Within r²SCAN, Se substituting for O in β-Ga₂O₃ (net charge 0, at the O lattice position having 3 Ga atoms 1.84 to 1.94 Å away) (remark: such values missed their lab check, which had only other elements) is found to have a defect-induced change in the 2p binding energy of one gallium atom 2.3 Å from the center of the defect (initial-state model, relative to the perfect crystal) of 0.41 eV, a mean initial-state Ga 2p binding energy shift of 2 atoms at 2.4 Å from the defect centre, relative to the pristine crystal of 0.21 eV and a mean initial-state Ga 2p binding energy shift of 2 atoms at 2.9 Å from the defect centre, relative to the pristine crystal of 0.02 eV.

Interstitial Ir in wurtzite GaN (P63mc) (charge +1) was studied in r²SCAN (remark: such values missed their lab check, which had only other elements), where its mean initial-state Ga 2p binding energy shift of 2 atoms at 2.3 Å from the defect centre, relative to the pristine crystal equals 0.95 eV, its defect-induced change in the 2p binding energy of one gallium atom 2.6 Å from the center of the defect (initial-state model, relative to the perfect crystal) equals 0.31 eV, its defect-induced change in the 2p binding energy of one gallium atom 2.7 Å from the center of the defect (initial-state model, relative to the perfect crystal) equals 0.63 eV, its mean initial-state Ga 2p binding energy shift of 2 atoms at 2.8 Å from the defect centre, relative to the pristine crystal equals 0.38 eV and its defect-induced change in the 2p binding energy of one gallium atom 3.4 Å from the center of the defect (initial-state model, relative to the perfect crystal) equals 0.25 eV.

The complex formed by a vacancy on the Ga sublattice and O substituting for As in zincblende GaAs (charge state -2) was studied in r²SCAN (remark: such values missed their lab check, which had only other elements; one k-point can split like atoms by about 0.3 eV), where its mean initial-state Ga 2p binding energy shift of 3 atoms at 2.7 Å from the defect centre, relative to the pristine crystal equals 0.21 eV and its mean initial-state Ga 2p binding energy shift of 6 atoms at 4.2 Å from the defect centre, relative to the pristine crystal equals -0.63 eV.

Within r²SCAN, N substituting for O in monoclinic InGaZnO₄ (P2/m) (Ga and Zn arranged in rows, -1 charge state, oxygen site bonded to 2 Ga at 1.90 Å and 2 Zn at 1.99–2.34 Å) (remark: such values missed their lab check, which had only other elements) is found to have a mean initial-state Ga 2p binding energy shift of 2 atoms at 1.9 Å from the defect centre, relative to the pristine crystal of -0.66 eV, a defect-induced change in the 2p binding energy of one zinc atom 1.9 Å from the center of the defect (initial-state model, relative to the perfect crystal) of -0.51 eV, a defect-induced change in the 2p binding energy of one zinc atom 2.1 Å from the center of the defect (initial-state model, relative to the perfect crystal) of -0.78 eV and a defect-induced change in the 2p binding energy of one gallium atom 3.9 Å from the center of the defect (initial-state model, relative to the perfect crystal) of -0.45 eV.

Within r²SCAN, S substituting for As in CuAu-type In₀.₅Ga₀.₅As (alternating In and Ga (001) planes (real alloy largely random), charge state +1) (remark: such values missed their lab check, which had only other elements; one k-point can split like atoms by about 0.3 eV) is found to have a mean initial-state Ga 2p binding energy shift of 2 atoms at 2.5 Å from the defect centre, relative to the pristine crystal of 0.64 eV and a mean initial-state In 3d binding energy shift of 2 atoms at 2.7 Å from the defect centre, relative to the pristine crystal of 0.64 eV.